Ba2OsInO6 (space group Fm-3m), neutral O vacancy, 40-atom cell / r2SCAN meta-GGA (remark: not the ground state) / mean outward displacement of first-shell atoms from the defect site -0.335 Å / largest displacement of a host atom 0.591 Å
cubic BiAu7 (space group No. 225), neutral gold-on-bismuth antisite, 32-atom cell / r2SCAN meta-GGA / mean outward displacement of first-shell atoms from the defect site -0.072 Å / largest displacement of a host atom 0.072 Å
monoclinic InScYN3 (space group No. 10), neutral indium-on-yttrium antisite, 24-atom cell / r2SCAN meta-GGA / mean outward displacement of first-shell atoms from the defect site -0.013 Å / largest displacement of a host atom 0.040 Å
Pd4In3Al (space group P4/mmm), neutral Pd-on-In antisite (next to 1 Al, 5 In and 8 Pd), 32-atom cell / r2SCAN meta-GGA / mean outward displacement of first-shell atoms from the defect site -0.008 Å / largest displacement of a host atom 0.146 Å
hexagonal Zn6Mg6Ca (space group No. 191), neutral calcium-on-zinc antisite, 39-atom cell / r2SCAN meta-GGA / mean outward displacement of first-shell atoms from the defect site 0.162 Å / largest displacement of a host atom 0.237 Å
Au4Ag5InSn2 (space group P3m1), neutral Ag-on-In antisite, 48-atom cell / r2SCAN meta-GGA / mean outward displacement of first-shell atoms from the defect site -0.012 Å / largest displacement of a host atom 0.026 Å
monoclinic Ga4B3As7 (space group No. 8), neutral vacancy on the arsenic sublattice (site 6 of 7), 42-atom cell / r2SCAN meta-GGA / mean outward displacement of first-shell atoms from the defect site -0.623 Å / largest displacement of a host atom 2.542 Å
monoclinic GeSi2 (space group No. 6), neutral vacancy on the silicon sublattice (site 1 of 8), 24-atom cell / r2SCAN meta-GGA / mean outward displacement of first-shell atoms from the defect site -0.038 Å / largest displacement of a host atom 0.338 Å